Simulation summary

rhombohedral SrZn (No. 166)
functional: BEEF-vdW
density of states within about 0.2 eV of the Fermi level: 0.919 states/eV per atom
mean Fermi velocity: 3.808 10⁵ m/s

cubic Pd$_3$In (No. 221), -1.6% uniaxial strain along [110]
functional: WC
volume: 15.8 Å³ per atom

monoclinic lanthanum yttrium oxide (No. 12)
functional: LDA
remark: doubtful: the cell and its end members may not have kept one structure
energy of mixing from La2O3 and Y2O3 in the P-3m1 structure: 27.75 meV/atom

LaLi2InO4 (P-3m1)
functional: rev-vdW-DF2
volume: 15.9 Å³ per atom

tetragonal Mg$_4$NiCu (No. 97)
functional: LDA
volume: 16.5 Å³ per atom

Hg4Se3Te (R3m), +1.2% biaxial strain in the (11-20) plane
functional: PET-MAD-S 1.6 (machine-learned potential)
lowest optical phonon at the zone centre (negative if imaginary): 17.64 cm⁻¹

tetragonal Sc$_2$Au$_2$CuAg (No. 139)
functional: r²SCAN+SOC
density of states within about 0.4 eV of the Fermi level: 0.335 states/eV per atom
energy of mixing from ScAuAg and ScAuCu in the P4/mmm structure: 13.60 meV/atom

monoclinic Co$_2$Fe (No. 15), +2.4% uniaxial strain along [010]
functional: PBEsol
lattice constant a: 7.245 Å
lattice constant b: 4.411 Å
lattice constant c: 4.744 Å
density: 8.931 g/cm³
mean distance to the nearest neighbour: 2.408 Å
shortest distance from Co to its first shell of neighbours: 2.408 Å

antifluorite sodium sulphide
functional: LDA
bulk modulus: 34 GPa
experiment: bulk modulus = 49.4 GPa (antifluorite, isothermal, literature value used as model input)

tetragonal SrCo$_2$In$_2$ (No. 139), on the lattice of SrIr2In2
functional: r2SCAN
density of states within about 0.2 eV of the Fermi level: 0.839 states/eV per atom
spin polarisation near the Fermi level: -31.49 %
largest spin moment on one atom: 1.877 μB

monoclinic GaSBr (No. 12)
functional: vdW-DF-C09
formation energy: -1.00 eV per atom

orthorhombic IrCuGaAl (No. 67)
functional: optB88-vdW
volume: 13.8 Å³ per atom

MgCdZn3S5 (R3m)
functional: MACE-MPA-0 (machine-learned potential)
volume: 22.0 Å³ per atom

tetragonal Sr$_2$Sc$_2$Si$_2$O (No. 139)
functional: r2SCAN
volume: 22.5 Å³ per atom

tetragonal MgScHf (No. 129)
functional: MACE-MPA-0 (machine-learned potential)
elastic constant C44: 51.37 GPa
Poisson's ratio (Hill average): 0.240
longitudinal speed of sound in a polycrystal: 4.038 km/s
transverse speed of sound in a polycrystal: 2.361 km/s
elastic Debye temperature: 273.9 K

tetragonal LaMnSi$_3$ (No. 107)
functional: WC
density of states within about 0.2 eV of the Fermi level: 0.589 states/eV per atom